DFT results

- Mg2HgZn2Se5 (space group I-4m2), element: Hg: r²SCAN, harmonic one-dimensional root-mean-square displacement of mercury at 298 K from r2SCAN 0.188 angstrom
- Zr4Zn2O (space group C2/m), (20-3) surface: DFT-r2SCAN workfunction 3.61 eV